First-principles data

| Formula | Symmetry | Case | Theory | Remark | Result |
|---|---|---|---|---|---|
| Mg9Si5 | P6_3/m, #176 | p-type carriers | r2SCAN+SOC | The undoped crystal's own electrons and holes change the coefficient by 10 μV/K or more up to 10¹⁹ per cm³ at 300 K, up to 10¹⁹ at 600 K and up to 10²⁰ at 900 K, and the second set's often at heavier doping and lower temperature too. Those values, of which some even have their sign reversed, hang on the gap, and on giving electrons and holes the same relaxation time. r2SCAN usually makes a gap too narrow. HSE06 gives these bands a gap of 0.17 eV | Seebeck coefficient S at room temperature and doping concentration 1e+18 cm⁻³ 7 μV K⁻¹ |
| AuSc2Zn | P4/mmm, #123 | 197Au nuclear gamma resonance (NGR) spectrum | r²SCAN | - | Mössbauer quadrupole splitting of gold -1.26 mm/s; principal component of the electric field gradient at the gold site -11.9 ×10²¹ V/m²; ηQ(Au) 0.00 |
| BiF6LiRb | P-31c, #163 | - | r²SCAN | - | formation energy relative to the convex hull 87 meV atom⁻¹; cohesion energy 3.71 eV atom⁻¹; ρ_calc 4.23 g/cm3; E_form (SOC) -2.549 eV atom⁻¹ |
| K4CdBr6 | R-3c | electrons | r2SCAN+SOC | - | Seebeck coefficient S at T = 600 K and doping concentration 1e+21 cm⁻³ -12 μV K⁻¹ |
| NiRh4Zn2Ge | P4/mmm | - | r2SCAN+SOC | - | orbital magnetic moment of rhodium with spins along c 0.014 μB; local orbital moment on Rh for spin quantisation along the a axis 0.014 μB |
| tetragonal ZnSnP2(101) with a tetragonal CuAlSe2(101) overlayer, coincidence cell 2 | - | - | r2SCAN+rVV10 | - | interface dipole potential step 0.09 eV |
| ordered ZnSiSb0.5As1.5 | C2, #5 | - | r²SCAN | - | root-mean-square displacement of Zn along one axis at 298 K 0.105 Å; root-mean-square displacement of Si along one axis at 298 K 0.085 Å; root-mean-square displacement of Sb along one axis at 298 K 0.087 Å; root-mean-square displacement of As along one axis at 298 K 0.086 Å |
| CN2OSn2 | Pccn, #56 | fluorine substituting for oxygen, in equilibrium with the phases into which the crystal would decompose | r2SCAN with HSE06 band edges | - | formation energy at the VBM for charge state +1 -0.44 eV |